Calculated properties

Fe4CoNi2 (R-3m, no. 166), (0001) surface plane, d_slab = 17.2 Å | PBE | work function 3.91 eV
TiMoC (I-4m2, no. 119), (100) surface plane, d_slab = 4.2 Å | LDA | work function 4.26 eV
ordered PtGe0.5Si0.5 (Pmc21, no. 26), (010) surface plane, d_slab = 18.3 Å | AM05 | work function 4.60 eV
Hf2Zr3C2N3 (Immm), (010) surface, 4.6 Å film | PBEsol | work function 2.59 eV
ordered Hf0.5Zr0.5C (R-3m, no. 166), (10-10) surface plane, d_slab = 4.7 Å | PBEsol | work function 3.91 eV
PtPb4 (Ccce, no. 68), (001) surface plane, d_slab = 10.0 Å | PBE | work function 3.89 eV
ordered Ta0.5Nb0.5C, (10-10)-oriented slab, t ≈ 8 Å, outermost C atoms replaced with Ge | PBE | work function 5.05 eV
GaTe (gallium telluride), neutral antisite tellurium on the gallium sublattice in a sheet, supercell size: 36 atoms | r2SCAN (remark: doubtful) | work function 4.95 eV